Relaxed structures from a DFT study of the reaction HCOOH* → HCOO* + H* on Rh(211) precovered with 1.7 hfac per nm²

They can include metastable forms and reference structures, such as a clean host or a free molecule. Learned potentials proposed many of the starting structures, and made any amorphous part.

A slab (C15F18H3O6Rh120), relaxed in rev-vdW-DF2 with the first 60 atoms held:
162
Lattice="13.4753 0 0 -2.6951 13.2031 0 0 0 27.5" pbc="T T F"
Rh 6.738 0 6
Rh -0.27 1.32 6
Rh 6.199 2.641 6
Rh -0.808 3.961 6
Rh 5.66 5.281 6
Rh -1.347 6.601 6
Rh 5.121 7.922 6
Rh -1.887 9.242 6
Rh 4.582 10.562 6
Rh -2.426 11.883 6
Rh 2.156 0.44 6.778
Rh 8.624 1.76 6.778
Rh 1.617 3.081 6.778
Rh 8.085 4.401 6.778
Rh 1.078 5.721 6.778
Rh 7.546 7.042 6.778
Rh 0.539 8.362 6.778
Rh 7.007 9.682 6.778
Rh 0 11.002 6.778
Rh 6.468 12.323 6.778
Rh 11.05 0.88 7.556
Rh 4.043 2.2 7.556
Rh 10.511 3.521 7.556
Rh 3.504 4.841 7.556
Rh 9.972 6.161 7.556
Rh 2.965 7.482 7.556
Rh 9.433 8.802 7.556
Rh 2.426 10.122 7.556
Rh 8.894 11.443 7.556
Rh 1.887 12.763 7.556
Rh 0 0 8.334
Rh 6.468 1.32 8.334
Rh -0.539 2.641 8.334
Rh 5.929 3.961 8.334
Rh -1.078 5.281 8.334
Rh 5.39 6.601 8.334
Rh -1.617 7.922 8.334
Rh 4.851 9.242 8.334
Rh -2.156 10.562 8.334
Rh 4.312 11.883 8.334
Rh 8.894 0.44 9.112
Rh 1.887 1.76 9.112
Rh 8.355 3.081 9.112
Rh 1.347 4.401 9.112
Rh 7.816 5.721 9.112
Rh 0.808 7.042 9.112
Rh 7.277 8.362 9.112
Rh 0.27 9.682 9.112
Rh 6.738 11.002 9.112
Rh -0.269 12.323 9.112
Rh 4.312 0.88 9.89
Rh 10.78 2.2 9.89
Rh 3.773 3.521 9.89
Rh 10.241 4.841 9.89
Rh 3.234 6.161 9.89
Rh 9.702 7.482 9.89
Rh 2.695 8.802 9.89
Rh 9.163 10.122 9.89
Rh 2.156 11.443 9.89
Rh 8.624 12.763 9.89
Rh 13.185 1.317 10.647
Rh 6.182 2.642 10.647
Rh 12.646 3.96 10.646
Rh 12.102 6.6 10.648
Rh 4.024 13.2 10.643
Rh 5.638 5.282 10.653
Rh 5.1 7.92 10.65
Rh 11.568 9.241 10.652
Rh 4.559 10.554 10.655
Rh 11.024 11.875 10.657
Rh 2.122 0.436 11.399
Rh 8.606 1.758 11.39
Rh 1.596 3.076 11.397
Rh 8.07 4.404 11.394
Rh 1.054 5.713 11.4
Rh 7.519 7.042 11.418
Rh 0.511 8.364 11.403
Rh 6.986 9.669 11.423
Rh -0.025 11.001 11.396
Rh 6.436 12.313 11.404
Rh 11.047 0.878 12.181
Rh 4.039 2.209 12.193
Rh 10.513 3.512 12.199
Rh 3.517 4.812 12.227
Rh 9.982 6.152 12.235
Rh 2.965 7.481 12.19
Rh 9.426 8.808 12.197
Rh 2.423 10.156 12.218
Rh 8.893 11.451 12.231
Rh 1.881 12.769 12.174
Rh 6.491 1.332 12.999
Rh -0.526 2.653 13.001
Rh 5.946 3.967 13.013
Rh -1.074 5.295 13.009
Rh 5.391 6.598 13.021
Rh -1.609 7.93 13.018
Rh 4.854 9.249 13.024
Rh -2.149 10.554 13.027
Rh 4.289 11.887 13.023
Rh 10.776 13.199 13.021
Rh 8.861 0.441 13.687
Rh 1.854 1.76 13.683
Rh 8.341 3.077 13.684
Rh 1.329 4.411 13.695
Rh 7.82 5.706 13.691
Rh 0.799 7.045 13.694
Rh 0.28 9.698 13.706
Rh 6.706 11.043 13.684
Rh -0.305 12.308 13.685
Rh 7.253 8.343 13.757
Rh 4.287 0.873 14.415
Rh 3.174 6.179 14.423
Rh 2.659 8.78 14.426
Rh 10.798 2.199 14.479
Rh 3.757 3.497 14.492
Rh 10.222 4.803 14.465
Rh 9.696 7.477 14.458
Rh 9.107 10.117 14.5
Rh 2.114 11.459 14.531
Rh 8.589 12.785 14.468
O 6.683 8.386 15.821
H 6.127 1.305 16.336
C 5.04 1.433 16.318
H 12.85 2.002 16.344
C 11.841 2.434 16.314
O 11.166 0.121 16.407
O 10.977 4.704 16.398
O 9.672 7.935 16.402
C 9.591 9.253 16.443
O 2.195 12.24 16.399
C 4.266 0.213 16.468
C 10.803 1.401 16.463
C 4.556 2.814 16.45
O 3.304 3.162 16.486
F 6.789 3.717 16.472
C 7.045 9.371 16.508
C 8.339 10.005 16.524
F 1.857 0.65 16.592
F -1.508 9.449 16.574
C 11.79 3.819 16.748
F 8.489 0.94 16.817
F 5.146 5.097 16.898
C 5.562 3.822 17.04
F 0.627 4.288 16.956
F 10.796 11.261 16.963
C 10.815 9.915 17.101
H 8.389 10.963 17.051
F 5.716 11.264 17.051
C 2.94 0.184 17.277
C 9.562 1.595 17.34
F 4.819 9.298 17.384
C 5.967 9.987 17.436
F 9.221 2.888 17.495
C -0.532 4.283 17.669
F -0.037 12.131 17.653
F -0.739 5.511 18.149
F 3.06 0.94 18.393
F 5.71 3.582 18.366
F 10.829 9.639 18.426
F 9.784 1.076 18.568
F -0.376 3.427 18.702
F 6.398 10.015 18.715
